DFT results

r2SCAN run on PtB (No. 139) finished: 11 component of the elastic stiffness tensor in Voigt notation = 326 GPa, 12 component of the elastic stiffness tensor in Voigt notation = 265 GPa, 13 component of the elastic stiffness tensor in Voigt notation = 121 GPa, 33 component of the elastic stiffness tensor in Voigt notation = 239 GPa, 44 component of the elastic stiffness tensor in Voigt notation = 60.5 GPa, 66 component of the elastic stiffness tensor in Voigt notation = 210 GPa